DFT results

Crystal & Symmetry & Case & Method & Remark & Result \\
\hline
GaAs & - & Ga-site Mo, total spin moment of 1 μB in the 0 charge state and 0 μB in the -1 charge state & DD-r2SCAN & the spin is unsure; such barriers missed their lab check, and real ones can be far lower & classical barrier to electron trapping by the defect in charge state 0, from configuration-coordinate curves 0.00 eV; Marcus electron-capture barrier, q = 0 0.00 eV \\
BN & F-43m, No. 216 & B-site Cr, total spin moment of 3 μB in the 0 charge state and 4 μB in the -1 charge state & r2SCAN & the carrier changes its orbital on the way; from an extrapolated curve; such barriers missed their lab check, and real ones can be far lower & classical barrier to electron trapping by the defect in charge state 0, from configuration-coordinate curves 0.17 eV \\
bixbyite In2O3 & Ia-3 & Rh on In's site, on the In site with 6 O neighbours at a mean 2.18 Å, net spin 1 μB at charge +1 and 0 μB at charge 0 & DD-r2SCAN & the host also self-traps holes; such barriers missed their lab check, and real ones can be far lower & classical hole-capture energy barrier from the crossing of the configuration-coordinate curves, initial charge 0 0.57 eV; Marcus barrier height for hole trapping at the defect with charge 0 0.44 eV \\
alpha-Al$_{2}$O$_{3}$ & R-3c, No. 167 & O-site N, total spin moment of 0 μB in the +1 charge state and 1 μB in the 0 charge state & HSE06 & the spin is unsure; a lower electronic state was found; one vibration describes it poorly; such barriers missed their lab check, and real ones can be far lower & classical hole-capture energy barrier from the crossing of the configuration-coordinate curves, initial charge 0 0.15 eV \\
tungstenite (WS$_{2}$) & P6$_{3}$/mmc, No. 194 & S-site Cl, total spin moment of 0 μB in the +1 charge state and 1 μB in the 0 charge state & HSE06 & from an extrapolated curve; such barriers missed their lab check, and real ones can be far lower & classical barrier to electron trapping by the defect in charge state +1, from configuration-coordinate curves 0.14 eV \\
baddeleyite (ZrO$_{2}$) & - & Zr-site As, total spin moment of 1 μB in the -2 charge state and 0 μB in the -3 charge state & r2SCAN & one charge is never the lowest (negative U); the same atoms are lower as another defect; such barriers missed their lab check, and real ones can be far lower & classical barrier to electron trapping by the defect in charge state -2, from configuration-coordinate curves 0.21 eV \\
β-Ga$_{2}$O$_{3}$ & - & S–vacancy defect pair (S$_{\mathrm{O}}$–V$_{\mathrm{Ga}}$), Ga site: 4-fold O coordination, mean distance 1.84 Å, O site: 3-fold Ga coordination, mean distance 1.87 Å, net moment 0 μB (q = +1) and 1 μB (q = 0) & r2SCAN & one charge is never the lowest (negative U); the same atoms are lower as another defect; it has rearranged away from the named sites; the host also self-traps holes; such barriers missed their lab check, and real ones can be far lower & classical hole-capture energy barrier from the crossing of the configuration-coordinate curves, initial charge 0 0.08 eV \\
rutile TiO$_{2}$ & - & Ti-site Mn, total spin moment of 4 μB in the -1 charge state and 5 μB in the -2 charge state & HISS & depends on the cell's size; the host also self-traps holes; from an extrapolated curve; such barriers missed their lab check, and real ones can be far lower & classical hole-capture energy barrier from the crossing of the configuration-coordinate curves, initial charge -2 0.29 eV \\
rutile SnO2 & P42/mnm & Ir on Sn's site, net spin 2 μB at charge +1 and 1 μB at charge 0 & HISS & such barriers missed their lab check, and real ones can be far lower & classical barrier to electron trapping by the defect in charge state +1, from configuration-coordinate curves 0.47 eV; Marcus electron-capture barrier, q = +1 0.47 eV; classical hole-capture energy barrier from the crossing of the configuration-coordinate curves, initial charge 0 0.61 eV; Marcus barrier height for hole trapping at the defect with charge 0 0.58 eV \\
Si & - & Au–Li defect pair (Au$_{\mathrm{Si}}$–Li$_{\mathrm{i}}$), total spin moment of 3 μB in the +1 charge state and 2 μB in the 0 charge state & HISS & the spin is unsure; from an extrapolated curve; such barriers missed their lab check, and real ones can be far lower & classical barrier to electron trapping by the defect in charge state +1, from configuration-coordinate curves 1.80 eV; classical hole-capture energy barrier from the crossing of the configuration-coordinate curves, initial charge 0 0.21 eV \\
HfZrO4 & Pc & N on O's site, on the O site with 2 Hf + 1 Zr neighbours at a mean 2.11 Å, net spin 1 μB at charge 0 and 0 μB at charge -1, in a metastable form at charge -1 & r2SCAN & one charge is never the lowest (negative U); such barriers missed their lab check, and real ones can be far lower & classical barrier to electron trapping by the defect in charge state 0, from configuration-coordinate curves 0.78 eV; Marcus electron-capture barrier, q = 0 0.74 eV \\
AlN & - & Al-site Na, total spin moment of 1 μB in the -1 charge state and 0 μB in the -2 charge state & r2SCAN & from an extrapolated curve; such barriers missed their lab check, and real ones can be far lower & classical hole-capture energy barrier from the crossing of the configuration-coordinate curves, initial charge -2 0.92 eV \\